Task: estimate the r2SCAN result for ZrSi3O8 (P-4m2) ((001) plane strained biaxially by +3%) (remark: doubtful).
Answer: direction-averaged hole mass m_h (harmonic mean) 1.947 m_e

Q: What does LDA give for ordered Al2S1.5Se1.5 (P2/m) (remark: doubtful)?
A: The direction-averaged hole mass m_h (harmonic mean) is 0.455 m_e.

Q: What does r2SCAN give for ordered Hf0.25Zr0.5Ti0.25O2 (C222) (uniaxially strained by -3% along [100], zero transverse strain) (remark: doubtful)?
A: The direction-averaged hole mass m_h (harmonic mean) is 3.036 m_e.

Q: What does PBEsol give for rubidium silver telluride (Rb5AgTe3) (P-62m) (at 4 gigapascals)?
A: The direction-averaged hole mass m_h (harmonic mean) is 0.850 m_e.

Q: What does PBEsol give for yttrium aluminum indium nitride (YAl2InN4) (I-4m2)?
A: The direction-averaged hole mass m_h (harmonic mean) is 0.356 m_e.

Task: estimate the PBEsol result for Ti2Si3C5 (P3m1) (uniaxially strained by +1% along [0001], zero transverse strain) (remark: doubtful).
Answer: direction-averaged hole mass m_h (harmonic mean) 0.839 m_e

Q: What does r2SCAN give for Ag3PS3 (R3c)?
A: The direction-averaged hole mass m_h (harmonic mean) is 0.566 m_e.

Q: What does revPBE+D3(BJ) give for Bi2STe2 (R3m)?
A: The direction-averaged hole mass m_h (harmonic mean) is 0.095 m_e.

Q: What does LDA+U give for CuCsClI (P4/mmm) (remark: doubtful)?
A: The direction-averaged hole mass m_h (harmonic mean) is 0.705 m_e.

Task: estimate the GLLB-SC result for ordered Sc0.5Ga0.5N (P-4m2) (uniaxially strained by +4.5% along [100], zero transverse strain).
Answer: direction-averaged hole mass m_h (harmonic mean) 1.262 m_e

Task: estimate the LDA result for NaInGeS4 (P63) (at 8 gigapascals) (remark: doubtful).
Answer: direction-averaged hole mass m_h (harmonic mean) 1.104 m_e

Task: estimate the PBEsol result for TiO2(B) (C2/m) (ε_[010] = -0.75%, uniaxial) (remark: doubtful).
Answer: direction-averaged hole mass m_h (harmonic mean) 3.903 m_e
As measured, unstrained TiO2 (anatase, I41/amd) has a hole mass of 0.8 m_e.

Q: What does LDA give for ordered Mo0.75W0.25Se2 (Pmm2) ((010) plane strained biaxially by +1.5%)?
A: The direction-averaged hole mass m_h (harmonic mean) is 0.809 m_e.

Task: estimate the PBEsol result for indium aluminum oxide (InAlO3) (Cm) (remark: doubtful).
Answer: direction-averaged hole mass m_h (harmonic mean) 2.636 m_e

Task: estimate the revTPSS result for YCrO3 (Pnma) (+1% biaxial strain in the (100) plane) (remark: not the ground state).
Answer: direction-averaged hole mass m_h (harmonic mean) 2.379 m_e and maximum local spin moment 2.769 μB
As measured, unstrained YCrO3 (Pnma) has an ordered moment of 2.96 μB (for Cr, 4.2 K).

Task: estimate the WC result for magnesium zinc oxide (Mg2ZnO3) (P-3m1) (+1% equibiaxial strain in (11-20), other strain components zero).
Answer: direction-averaged hole mass m_h (harmonic mean) 1.076 m_e

Task: estimate the PBEsol result for chalcopyrite ZnSnP2 (I-42d) ((100) plane strained biaxially by +2.4%).
Answer: direction-averaged hole mass m_h (harmonic mean) 0.113 m_e, strain energy per atom 8.059 meV atom⁻¹ and average in-plane stress (tensile positive) 2.402 GPa

Q: What does PBEsol give for N-phase NaNbO3 (remark: doubtful)?
A: The direction-averaged hole mass m_h (harmonic mean) is 3.330 m_e.

Q: What does r2SCAN give for ordered AlAs0.25Sb0.75 (R3m) ((0001) plane strained biaxially by +3%)?
A: The direction-averaged hole mass m_h (harmonic mean) is 0.203 m_e, the strain energy per atom is 19.17 meV atom⁻¹ and the average in-plane stress (tensile positive) is 3.517 GPa.

Task: estimate the LDA result for Cs2LiGaH4F2 (C2/m) (+1% uniaxial strain along [001]) (remark: doubtful).
Answer: direction-averaged hole mass m_h (harmonic mean) 0.746 m_e

Task: estimate the PBEsol result for LiC (Immm) (-2.25% biaxial strain in the (100) plane).
Answer: direction-averaged hole mass m_h (harmonic mean) 1.729 m_e, strain energy per atom 5.210 meV atom⁻¹ and average in-plane stress (tensile positive) -3.393 GPa

Task: estimate the PBE result for yttrium scandium indium nitride (YScInN3) (P3m1) (remark: doubtful).
Answer: direction-averaged hole mass m_h (harmonic mean) 0.427 m_e

Q: What does GFN1-xTB (tight binding) give for h-BN (P63/mmc) (at 3 GPa) (remark: doubtful)?
A: The direction-averaged hole mass m_h (harmonic mean) is 1.282 m_e.

Q: What does PBEsol give for InGa2BN4 (Cm)?
A: The direction-averaged hole mass m_h (harmonic mean) is 0.421 m_e.

Q: What does GLLB-SC give for a sheet of GeS (+1.6% uniaxial strain in its plane, at right angles to a shortest lattice vector)?
A: The direction-averaged hole mass m_h (harmonic mean) is 0.223 m_e.

Q: What does PBE+D4 give for CdHg2Te3 (C2) (+1.5% uniaxial strain along [100], other dimensions held)?
A: The direction-averaged hole mass m_h (harmonic mean) is 0.540 m_e.

Q: What does PBEsol give for 27R-SiC (ε_[1-100] = -2.4%, uniaxial)?
A: The direction-averaged hole mass m_h (harmonic mean) is 0.666 m_e, the strain energy per atom is 8.892 meV atom⁻¹ and the axial stress under uniaxial loading (tensile positive) is -11.43 GPa.
When unstrained SiC (α, hexagonal, P63mc) is measured, the hole mass is 1 m_e.

Q: What does RPBE give for Li2ZrF6 (P-31m) (+1% biaxial strain in the (0001) plane) (remark: doubtful)?
A: The direction-averaged hole mass m_h (harmonic mean) is 2.239 m_e.

Task: estimate the PBEsol result for Cs6OCl4 (R-3c) (constrained to the Cs6OBr4 lattice) (remark: doubtful).
Answer: direction-averaged hole mass m_h (harmonic mean) 5.960 m_e

Task: estimate the PBEsol result for ordered Sn0.5Si0.25Ge0.25SSe (C2).
Answer: direction-averaged hole mass m_h (harmonic mean) 0.662 m_e

Q: What does LAK give for ordered Ga0.2Al0.8P (Imm2)?
A: The direction-averaged hole mass m_h (harmonic mean) is 0.363 m_e.

Task: estimate the r2SCAN result for TaVMoO8 (Cm) (+1% uniaxial strain along [001]).
Answer: direction-averaged hole mass m_h (harmonic mean) 2.382 m_e, strain energy per atom 0.482 meV atom⁻¹ and axial stress under uniaxial loading (tensile positive) 1.121 GPa